First-principles data

rs-Al0.75Sc0.25N with 6.25% Si and 2.08% charge-compensating vacancies on the cation sites, σ = 0, single SQS configuration, Al32Sc12Si3N48
functional: HSE06 on r2SCAN+rVV10 geometries
remark: not checked against measurements
valence-band maximum relative to that of the wurtzite phase, aligned at the anions: 0.20 eV
CBM relative to wurtzite CBM (aligned at the anions): -0.86 eV

zinc blende ZnO doped with 8.33% Ca on the cation sites, σ = 0, single SQS configuration, Zn44Ca4O48
functional: HSE06 on r2SCAN+rVV10 geometries
remark: not checked against measurements
valence-band maximum relative to that of the wurtzite phase, aligned at the anions: 0.04 eV
CBM relative to wurtzite CBM (aligned at the anions): -0.10 eV

Be-doped rocksalt AlN with 12.5% cation substitution and charge-compensating vacancies on 4.17% of the nitrogen sites, σ = 0, single SQS configuration, Al42Be6N46
functional: HSE06 on r2SCAN+rVV10 geometries
remark: not checked against measurements
valence-band maximum relative to that of the wurtzite phase, aligned at the anions: 0.68 eV
CBM relative to wurtzite CBM (aligned at the anions): -0.03 eV

zinc blende GaN doped with 8.33% Gd on the cation sites, σ = 0, single SQS configuration, Ga44Gd4N48
functional: HSE06 on r2SCAN+rVV10 geometries
remark: not checked against measurements; 4f levels left out
valence-band maximum relative to that of the wurtzite phase, aligned at the anions: -0.01 eV
CBM relative to wurtzite CBM (aligned at the anions): -0.14 eV

layered hexagonal AlN co-doped with 16.7 cat% Zn and 16.7 cat% Si, held flat, σ = 0, single SQS configuration, Al32Zn8Si8N48
functional: HSE06 on r2SCAN+rVV10 geometries
remark: not checked against measurements
valence-band maximum relative to that of the wurtzite phase, aligned at the anions: 0.67 eV
CBM relative to wurtzite CBM (aligned at the anions): 0.22 eV

cubic zinc-blende AlN with Ge substituted on 6.25% of the cation sites and 2.08% of the cation sites left vacant for charge compensation, σ = 0, single SQS configuration, Al44Ge3N48
functional: HSE06 on r2SCAN+rVV10 geometries
remark: not checked against measurements
valence-band maximum relative to that of the wurtzite phase, aligned at the anions: 0.14 eV
CBM relative to wurtzite CBM (aligned at the anions): -0.96 eV

(Be, O)-codoped zb-AlN (Be on 4.17% of cation sites, O on 4.17% of anion sites), σ = 0, single SQS configuration, Al46Be2N46O2
functional: HSE06 on r2SCAN+rVV10 geometries
remark: not checked against measurements
valence-band maximum relative to that of the wurtzite phase, aligned at the anions: -0.15 eV
CBM relative to wurtzite CBM (aligned at the anions): -1.26 eV

zb-AlN:Zn,Zr with Zn on 25% and Zr on 25% of cation sites, σ = 0, single SQS configuration, Al24Zn12Zr12N48
functional: HSE06 on r2SCAN+rVV10 geometries
remark: not checked against measurements
valence-band maximum relative to that of the wurtzite phase, aligned at the anions: -0.11 eV
CBM relative to wurtzite CBM (aligned at the anions): -0.52 eV

rock salt ZnO with Mg on 4.17% of the cation sites, stress-free, one quasi-random Zn46Mg2O48 cell
functional: HSE06 on r2SCAN+rVV10 geometries
remark: not checked against measurements
valence-band maximum relative to that of the wurtzite phase, aligned at the anions: 0.01 eV
CBM relative to wurtzite CBM (aligned at the anions): 0.27 eV

zinc blende GaN with Sc on 33.3% of the cation sites, stress-free, one quasi-random Ga32Sc16N48 cell
functional: HSE06 on r2SCAN+rVV10 geometries
remark: not checked against measurements
valence-band maximum relative to that of the wurtzite phase, aligned at the anions: -0.18 eV
CBM relative to wurtzite CBM (aligned at the anions): -0.12 eV

rock salt AlN with In on 4.17% of the cation sites, stress-free, one quasi-random Al46In2N48 cell
functional: HSE06 on r2SCAN+rVV10 geometries
remark: not checked against measurements
valence-band maximum relative to that of the wurtzite phase, aligned at the anions: 0.81 eV
CBM relative to wurtzite CBM (aligned at the anions): 1.41 eV

rock-salt GaN doped with 4.17 at.% Nd (cation basis), σ = 0, single SQS configuration, Ga46Nd2N48
functional: HSE06 on r2SCAN+rVV10 geometries
remark: not checked against measurements; 4f levels left out
valence-band maximum relative to that of the wurtzite phase, aligned at the anions: 0.29 eV
CBM relative to wurtzite CBM (aligned at the anions): -1.20 eV

rock-salt AlN doped with 8.33 at.% Lu (cation basis), σ = 0, single SQS configuration, Al44Lu4N48
functional: HSE06 on r2SCAN+rVV10 geometries
remark: not checked against measurements
valence-band maximum relative to that of the wurtzite phase, aligned at the anions: 0.92 eV
CBM relative to wurtzite CBM (aligned at the anions): 0.08 eV

NaCl-type ZnO with 25% Na and 25% Ga substitution on the cation sublattice, σ = 0, single SQS configuration, Zn24Na12Ga12O48
functional: HSE06 on r2SCAN+rVV10 geometries
remark: not checked against measurements
valence-band maximum relative to that of the wurtzite phase, aligned at the anions: -1.08 eV
CBM relative to wurtzite CBM (aligned at the anions): 0.62 eV

layered hexagonal (held flat) GaN with Zn on 18.8% of the cation sites and compensating vacancies on 6.25% of the N sites, stress-free, one quasi-random Ga39Zn9N45 cell
functional: HSE06 on r2SCAN+rVV10 geometries
remark: not checked against measurements
valence-band maximum relative to that of the wurtzite phase, aligned at the anions: 0.13 eV
CBM relative to wurtzite CBM (aligned at the anions): 0.00 eV

layered hexagonal (held flat) AlN with compensating vacancies on 4.17% of the cation sites and compensating vacancies on 4.17% of the N sites, stress-free, Al46N46 cell
functional: HSE06 on r2SCAN+rVV10 geometries
remark: not checked against measurements
valence-band maximum relative to that of the wurtzite phase, aligned at the anions: 0.09 eV
CBM relative to wurtzite CBM (aligned at the anions): 0.12 eV

(Ca, O)-codoped zb-Al0.67Sc0.33N (Ca on 2.08% of cation sites, O on 2.08% of anion sites), σ = 0, single SQS configuration, Al31Sc16CaN47O
functional: HSE06 on r2SCAN+rVV10 geometries
remark: not checked against measurements
valence-band maximum relative to that of the wurtzite phase, aligned at the anions: 0.18 eV
CBM relative to wurtzite CBM (aligned at the anions): -0.78 eV

Al0.75Sc0.25N with 8.33% cation-site In doping in the layered-hexagonal (h-BN-type) phase, layers held planar, σ = 0, single SQS configuration, Al32Sc12In4N48
functional: HSE06 on r2SCAN+rVV10 geometries
remark: not checked against measurements
valence-band maximum relative to that of the wurtzite phase, aligned at the anions: 1.15 eV
CBM relative to wurtzite CBM (aligned at the anions): -0.06 eV

layered hexagonal AlN co-doped with 4.17 cat% Ca and 4.17 cat% Ti, held flat, σ = 0, single SQS configuration, Al44Ca2Ti2N48
functional: HSE06 on r2SCAN+rVV10 geometries
remark: not checked against measurements
valence-band maximum relative to that of the wurtzite phase, aligned at the anions: 0.79 eV
CBM relative to wurtzite CBM (aligned at the anions): -0.39 eV

zinc blende GaN doped with 25% Sc on the cation sites, σ = 0, single SQS configuration, Ga36Sc12N48
functional: HSE06 on r2SCAN+rVV10 geometries
remark: not checked against measurements
valence-band maximum relative to that of the wurtzite phase, aligned at the anions: -0.15 eV
CBM relative to wurtzite CBM (aligned at the anions): -0.18 eV

scandium-doped bulk GaN in the graphite-like hexagonal phase (sheets held planar, 33.3% total doping on a cation basis, alternating doped and undoped sheets), σ = 0, Ga32Sc16N48 supercell
functional: HSE06 on r2SCAN+rVV10 geometries
remark: not checked against measurements
valence-band maximum relative to that of the wurtzite phase, aligned at the anions: 0.96 eV
CBM relative to wurtzite CBM (aligned at the anions): -0.54 eV

NaCl-type GaN with 25% Zn and 12.5% Nb substitution on the cation sublattice, σ = 0, single SQS configuration, Ga30Zn12Nb6N48
functional: HSE06 on r2SCAN+rVV10 geometries
remark: not checked against measurements
valence-band maximum relative to that of the wurtzite phase, aligned at the anions: -0.34 eV
CBM relative to wurtzite CBM (aligned at the anions): -0.08 eV

NaCl-type AlN with 4.17% Ca and 4.17% Si substitution on the cation sublattice, σ = 0, single SQS configuration, Al44Ca2Si2N48
functional: HSE06 on r2SCAN+rVV10 geometries
remark: not checked against measurements
valence-band maximum relative to that of the wurtzite phase, aligned at the anions: 0.51 eV
CBM relative to wurtzite CBM (aligned at the anions): 0.67 eV

cubic zinc-blende AlN with Ge substituted on 12.5% of the cation sites and 4.17% of the cation sites left vacant for charge compensation, σ = 0, single SQS configuration, Al40Ge6N48
functional: HSE06 on r2SCAN+rVV10 geometries
remark: not checked against measurements
valence-band maximum relative to that of the wurtzite phase, aligned at the anions: -0.09 eV
CBM relative to wurtzite CBM (aligned at the anions): -0.67 eV

Ca-doped rocksalt Al0.67Sc0.33N with 6.25% cation substitution and charge-compensating vacancies on 2.08% of the nitrogen sites, σ = 0, single SQS configuration, Al29Sc16Ca3N47
functional: HSE06 on r2SCAN+rVV10 geometries
remark: not checked against measurements
valence-band maximum relative to that of the wurtzite phase, aligned at the anions: 1.01 eV
CBM relative to wurtzite CBM (aligned at the anions): -0.71 eV

zinc blende Al0.75Sc0.25N doped with 2.08% Y on the cation sites, σ = 0, single SQS configuration, Al35Sc12YN48
functional: HSE06 on r2SCAN+rVV10 geometries
remark: not checked against measurements
valence-band maximum relative to that of the wurtzite phase, aligned at the anions: 0.01 eV
CBM relative to wurtzite CBM (aligned at the anions): -0.75 eV

rock-salt GaN doped with 4.17 at.% Y (cation basis), σ = 0, single SQS configuration, Ga46Y2N48
functional: HSE06 on r2SCAN+rVV10 geometries
remark: not checked against measurements
valence-band maximum relative to that of the wurtzite phase, aligned at the anions: 0.27 eV
CBM relative to wurtzite CBM (aligned at the anions): -1.21 eV

(Mg, O)-codoped zb-AlN (Mg on 8.33% of cation sites, O on 8.33% of anion sites), σ = 0, single SQS configuration, Al44Mg4N44O4
functional: HSE06 on r2SCAN+rVV10 geometries
remark: not checked against measurements
valence-band maximum relative to that of the wurtzite phase, aligned at the anions: -0.09 eV
CBM relative to wurtzite CBM (aligned at the anions): -0.84 eV

rock-salt ZnO doped with 33.3 at.% Cd (cation basis), σ = 0, single SQS configuration, Zn32Cd16O48
functional: HSE06 on r2SCAN+rVV10 geometries
remark: not checked against measurements
valence-band maximum relative to that of the wurtzite phase, aligned at the anions: 0.18 eV
CBM relative to wurtzite CBM (aligned at the anions): 0.07 eV

rock salt GaN with Ca on 25% of the cation sites and Zr on 25% of the cation sites, stress-free, one quasi-random Ga24Ca12Zr12N48 cell
functional: HSE06 on r2SCAN+rVV10 geometries
remark: not checked against measurements
valence-band maximum relative to that of the wurtzite phase, aligned at the anions: -0.23 eV
CBM relative to wurtzite CBM (aligned at the anions): -0.07 eV

layered hexagonal AlN co-doped with 25 cat% Zn and 25 cat% Ti, held flat, σ = 0, single SQS configuration, Al24Zn12Ti12N48
functional: HSE06 on r2SCAN+rVV10 geometries
remark: not checked against measurements
valence-band maximum relative to that of the wurtzite phase, aligned at the anions: 0.46 eV
CBM relative to wurtzite CBM (aligned at the anions): -0.28 eV

rock salt GaN, unstrained
functional: HSE06 on r2SCAN+rVV10 geometries
remark: not checked against measurements
valence-band maximum relative to that of the wurtzite phase, aligned at the anions: 0.11 eV
CBM relative to wurtzite CBM (aligned at the anions): -1.08 eV